{"compound": "MoIrCo5Al", "space_group": "Amm2", "method": "MACE-MPA-0 (machine-learned potential)", "bulk modulus B0 [GPa]": 203}
{"compound": "MnCu5Al", "space_group": "P4/mmm, tetragonal", "method": "PBEsol", "remark": "not the ground state", "bulk modulus B0 [GPa]": 124}
{"compound": "TaAgCu4", "space_group": "F-43m, cubic", "system": "same cell size and shape as TaRhCu4", "method": "r²SCAN", "bulk modulus B0 [GPa]": 226}
{"compound": "SrCuAsF", "space_group": "P4/nmm, tetragonal", "method": "PET-MAD-S 1.6 (machine-learned potential)", "bulk modulus B0 [GPa]": 69}
{"compound": "Cd5Se4Te", "space_group": "I4/mmm, tetragonal", "method": "MACE-MPA-0 (machine-learned potential)", "bulk modulus B0 [GPa]": 49}
{"compound": "CaZnAs", "space_group": "C2/m", "method": "SevenNet-l3i5+D3(BJ) (machine-learned potential)", "bulk modulus B0 [GPa]": 53}
{"compound": "V5MoC4", "space_group": "P4/m, tetragonal", "method": "GFN1-xTB (tight binding)", "bulk modulus B0 [GPa]": 168}
{"compound": "Mn3Ag2", "space_group": "I4/mmm, tetragonal", "method": "PET-OMat-S (machine-learned potential)", "bulk modulus B0 [GPa]": 107}